DFT results

- La3Cu4P4O2 [I4/mmm]: r2SCAN a 4.043 Å, unit-cell edge length c 26.880 Å; vs experiment: a = 4.033, c = 26.765 Å (X-ray diffraction)
- cubic SrTiO3 [Pm-3m], point defect In_Sr: HSE06 (remark: this method missed its lab check) most positive stable charge state 1 e, lower limit of the stable charge states -1 e
- dissociative attachment of a free electron to GaH2F (gas phase, products GaH2⁻ and F): B2GP-PLYP-D3(BJ)//ωB97X-D3(BJ) (remark: not checked against measurements) thermodynamic threshold energy at 0 K 4.62 eV
- gaseous AlMe(OtBu), name: (tert-butoxo)(methyl)aluminium: CCSD(T)//ωB97X-D3(BJ) (remark: not checked against measurements) vertical ionisation energy (VIE) 7.03 eV, AIE 6.20 eV, vertical EA 0.84 eV, adiabatic electron affinity E_ea 1.14 eV, vertical electron detachment energy of the anion 1.38 eV
- alpha-cristobalite SiO2 (101) surface, single silanol coverage 4.9 /nm², reaction O-Mo(NtBu)2(NMe2)* → O-Mo(NtBu)(NMe2)(NH)* + Me2C=CH2 (alkene elimination; following O-H* + Mo(NtBu)2(NMe2)2 → O-Mo(NtBu)2(NMe2)* + HNMe2; the grafted Mo is bonded to one O of the surface), 1.63 nm² cell: transition-state theory on HSE06-D3(BJ)//r2SCAN+rVV10 (remark: not checked against measurements; a lower path may exist) log k (base 10, s⁻¹) relative to an intermediate as the starting state, T = 100 °C -15.5, log k (base 10, s⁻¹) relative to an intermediate as the starting state, T = 200 °C -9.3, log k (base 10, s⁻¹) relative to an intermediate as the starting state, T = 300 °C -5.3, log k (base 10, s⁻¹) relative to an intermediate as the starting state, T = 400 °C -2.4
- Σ11 (110)/(-7 -7 12)[1-10] asymmetric tilt grain boundary in bcc W: LAK + Landauer transport (remark: the same calculation in r2SCAN missed its lab check) resistance-area product 2.68 fΩ m², mean electron reflectivity seen from the (110) grain 64.8 %, mean electron reflectivity seen from the (-7 -7 12) grain 66.4 %, Landauer conductance per unit area 0.2451 ×10¹⁵ S/m²
- gas-phase reaction SbH2F → SbH2 + F: r2SCAN-D4//PBE0-D3(BJ) bond dissociation enthalpy at 298 K 421.3 kJ/mol
- bare anatase TiO2(101), top Ti atom (originally bonded to 5 O) carrying 2 HCOO (the surface has 2 H on its O atoms), 1.55 nm² cell: r2SCAN+rVV10 (remark: a state may be metastable) QTAIM charge of the Ti atom 2.35 e, overall QTAIM (Bader) charge of the ligands -1.38 e, outward movement of the Ti atom 0.10 Å, shortest titanium–surface bond length 1.85 Å, CN of Ti to the surface (remaining bonds, excluding ligands) 4